Simulation summary

When an aluminum-for-lanthanum substitution in hexagonal lanthanum(III) oxide [P-3m1, no. 164] (charge +1, spin 1/2, about Cs symmetry, nucleus: La with 7 O at 2.35 to 2.74 Å, 2.74 Å from the atom with the most spin, mean of 2 alike) is calculated with r2SCAN on HSE06 geometries (remark: the isotropic part lacks core polarization), the isotropic part of the ¹³⁹La hyperfine tensor is -16.9 MHz and the anisotropic HF constant b of ¹³⁹La (defined by A∥ = a + 2b) is -1.03 MHz.